Calculated properties

| crystal | symmetry | case | functional | remark | work function [eV] |
|---|---|---|---|---|---|
| Au₂AgIn | I-4m2, #119 | (100) facet, 4.1 Å slab | r2SCAN+SOC | doubtful | 4.22 |
| MgLaSn | I4/mmm, #139 | (100) facet, 6.8 Å slab | PBEsol | - | 3.33 |
| FePd₃Au | C2/c, #15 | (001) facet, 9.0 Å slab | HSE06 | - | 4.91 |
| BaCuAs | I4₁md, #109 | (100) facet, 11.0 Å slab | optPBE-vdW | - | 3.30 |
| Ag2Zn8Ga | C2/m | (100) surface, 13.4 Å film | LDA | - | 4.49 |
| Sr₃Cu₂Ga₇ | C2/m, #12 | (100) facet, 9.1 Å slab | HSE06 | - | 3.10 |
| In3AsSb2 | Cmc21 | (010) surface, 9.3 Å film | PBEsol | doubtful | 4.28 |
| Ba₃AuAg₃ | - | (100)-oriented film, with a thickness of about 11 Å, orientation given in the ordered crystal's own axes | PBEsol | - | 2.45 |
| GeBiGaTe₄ | C2/m, #12 | two-dimensional (2D) nanosheet, layer number N = 1 | HSE06 | - | 5.14 |
| alpha-Sr₂VO₄ | I4/mmm, #139 | (100) facet, 9.4 Å slab | r2SCAN+rVV10 | - | 2.66 |
| TaRh | P2/m, #10 | (001) facet, 4.5 Å slab | r2SCAN+SOC | - | 4.64 |
| BaAuAl₂Ge | I4mm, #107 | (100) facet, 6.6 Å slab | SOGGA | - | 3.50 |
| MgZrRh | Pnma, #62 | (100) facet, 11.1 Å slab | LDA | - | 3.58 |
| Mo₄Rh₅Zn | P4/mmm, #123 | (101) facet, 5.4 Å slab | HISS | - | 4.12 |
| CaNbB₄ | - | (11-20)-oriented film, ~8 Å thick, outermost Ca replaced by Ba | r2SCAN | - | 2.32 |
| Pd₂Au₃In₈ | Cmmm, #65 | (100) facet, 9.2 Å slab | PBEsol | - | 4.15 |
| Nb₄GaC₂P | P-6m2, #187 | (11-20) facet, 6.4 Å slab | optB88-vdW | - | 3.71 |
| YScSb2 | P-3m1 | (11-20) surface, 12.6 Å film | MVS | - | 4.27 |
| SrTiNiAs₂ | I-4m2, #119 | (100) facet, 7.9 Å slab | PBEsol | - | 3.39 |
| La₂Pt₃PdSn₂ | P3m1, #156 | (11-20) facet, 4.6 Å slab | r2SCAN | - | 3.17 |
| TaCo₂Ni | I-4m2, #119 | (100) facet, 9.0 Å slab | vdW-DF-cx | - | 4.21 |
| TiPdAl | P6₃/mmc, #194 | (10-10) facet, 15.4 Å slab | r2SCAN | - | 4.88 |
| TiTaNbIr | F-43m, #216 | (110) facet, 11.2 Å slab | MS-B86bl | - | 4.29 |
| Ti6Ni2N | C2/m | (100) surface, 10.1 Å film | r2SCAN | - | 4.57 |
| TiMoC | I4₁md, #109 | (110) facet, 4.5 Å slab | r2SCAN+SOC | - | 3.44 |
| HfRuCoAl | F-43m | (110) surface, 6.5 Å film | r2SCAN | - | 4.35 |
| W₃MoCr₂ | P4/mmm, #123 | (110) facet, 6.5 Å slab | BLYP | - | 4.11 |
| CeIr₂Sn₂ | P4/nmm, #129 | (100) facet, 6.6 Å slab | PBEsol+SOC | doubtful | 3.82 |
| ScHf₂Rh₄Zn | R-3m, #166 | (10-10) facet, 3.9 Å slab | r2SCAN | - | 3.76 |
| Zr₄SnPN₂ | P-6m2, #187 | (11-20) facet, 8.3 Å slab | r2SCAN+rVV10 | - | 3.39 |
| NbSn₂S₆ | C2/m, #12 | two-dimensional (2D) nanosheet, layer count 2 | SOGGA | - | 5.63 |
| VNiGa | I4mm | (110) surface, 7.5 Å film | HSE06 | - | 4.39 |